Calculated properties

With r²SCAN, we obtain for an In atom (bonded to 6 O; 3.52 Å from the defect) at an O vacancy (charge 0; the missing O was bonded to 1 In and 2 Ga; nearest metals Ga at 1.5 Å, In at 2.1 Å, Ga at 2.1 Å, In at 3.0 Å and In at 3.5 Å) in non-crystalline In-Ga oxide of metal composition In:Ga = 2:1 (remark: such values missed their lab check, which had only other elements; a learned potential made the glass) a ¹¹⁵In nuclear quadrupole coupling constant (C_Q) of 175 MHz and an EFG asymmetry parameter η of 0.29.
Calculations on an In atom (bonded to 6 O; to 5 O without the defect; 2.69 Å from the defect) at an O vacancy holding two H (charge +2; as one H on metal and a hydroxyl; the missing O was bonded to 3 In and 1 Zn; nearest metals In at 2.1 Å, In at 2.1 Å, In at 2.6 Å, Zn at 2.9 Å and In at 3.2 Å) in non-crystalline In-Zn oxide of metal composition In:Zn = 2:1 with r²SCAN (remark: such values missed their lab check, which had only other elements; a learned potential made the glass) yield a ¹¹⁵In nuclear quadrupole coupling constant (C_Q) of 289 MHz and an EFG asymmetry parameter η of 0.37.
Calculations on an In atom (bonded to 5 O; 3.91 Å from the defect) at interstitial H (charge -1; as H on metal; nearest metals Ga at 1.6 Å, Zn at 1.8 Å, Ga at 2.9 Å, Ga at 3.2 Å and In at 3.4 Å) in amorphous In-Ga-Zn oxide (In:Ga:Zn = 3:2:1) with LAK on r2SCAN geometries (remark: such values missed their lab check, which had only other elements; a learned potential made the glass; usually not the lowest form at this charge) yield a ¹¹⁵In nuclear quadrupole coupling constant (C_Q) of 203 MHz.
Calculations on an In atom (bonded to 6 O; 2.73 Å from the defect) at an O vacancy with one H 2.2 Å away (charge -1; as H on metal; the missing O was bonded to 2 In and 1 Zn; the metals nearest to the vacant site are In at 1.6 Å, In at 1.8 Å, Zn at 2.3 Å, In at 3.2 Å and In at 3.3 Å) in amorphous In-Zn oxide (In:Zn = 1:1) with LAK on r2SCAN geometries (remark: such values missed their lab check, which had only other elements; a learned potential made the glass; the structure isn't a minimum in HSE06; it may ionize in a larger cell; metals trap two of the electrons, and in HSE06 such forms are almost never as stable as charge +1) yield a ¹¹⁵In nuclear quadrupole coupling constant (C_Q) of 100 MHz.
Calculations on an In atom (with a share of the trapped electrons; neighbours O at 2.18, 2.21, 2.21, 2.25 and 2.36 Å; nearest metal In at 2.89 Å; 3.93 Å from the defect) at interstitial H (charge -1; as a hydroxyl; nearest metals In at 2.6 Å, In at 2.7 Å, In at 2.8 Å, Zn at 3.2 Å and In at 3.2 Å) in amorphous In-Ga-Zn oxide (In:Ga:Zn = 4:1:1) with LAK on r2SCAN geometries (remark: such values missed their lab check, which had only other elements; a learned potential made the glass; it may ionize in a larger cell; metals trap two of the electrons, and in HSE06 such forms are almost never as stable as charge +1) yield a ¹¹⁵In nuclear quadrupole coupling constant (C_Q) of 207 MHz and an EFG asymmetry parameter η of 0.33.
Calculations on an In atom (bonded to 5 O; 3.70 Å from the defect) at an O vacancy holding one H (charge -1; as H on metal; the missing O was bonded to 4 In; nearest metals In at 2.0 Å, In at 2.0 Å, In at 2.5 Å, In at 2.5 Å and Zn at 3.4 Å) in amorphous In-Ga-Zn oxide (In:Ga:Zn = 10:1:1) with HSE06 on r2SCAN geometries (remark: such values missed their lab check, which had only other elements; a learned potential made the glass; it may ionize in a larger cell; metals trap two of the electrons, and in HSE06 such forms are almost never as stable as charge +1) yield a ¹¹⁵In nuclear quadrupole coupling constant (C_Q) of 159 MHz.
Calculations on an In atom (with a share of the trapped electrons; neighbours O at 2.11, 2.15, 2.15, 2.26 and 2.47 Å; nearest metal Ga at 3.06 Å; 2.13 Å from the defect) at an O vacancy (charge 0; the missing O was bonded to 3 In and 1 Ga; nearest metals Ga at 1.6 Å, In at 2.1 Å, In at 2.3 Å, In at 2.6 Å and In at 3.2 Å) in non-crystalline In-Ga oxide of metal composition In:Ga = 1:1 with r²SCAN (remark: such values missed their lab check, which had only other elements; a learned potential made the glass) yield a ¹¹⁵In nuclear quadrupole coupling constant (C_Q) of 176 MHz and an EFG asymmetry parameter η of 0.66.
Calculations on an In atom (bonded to 4 O at 2.06 to 2.14 Å) in amorphous In-Zn oxide (In:Zn = 5:1) (defect-free, quenched sample 5) with r²SCAN (remark: such values missed their lab check, which had only other elements; a learned potential made the glass) yield a ¹¹⁵In nuclear quadrupole coupling constant (C_Q) of 353 MHz and an EFG asymmetry parameter η of 0.44.